According to rev-vdW-DF2, the decomposition of adsorbed SiHI₂ to adsorbed SiHI and adsorbed I on silicon-terminated HfSi(210) (indexed with b < c < a) has a I-Si distance in the transition state (breaking bond) of 4.08 Å, a magnitude of the transition state's imaginary frequency (rigid slab) of 19 cm-1, a net Bader charge on the adsorbate in the transition state of -0.95 e and a zero-point correction to the forward barrier of 0.00 eV.